HfZrC2 (R-3m), (10-10) surface, 5.7 Å film by r²SCAN → surface energy σ 3.96 J/m^2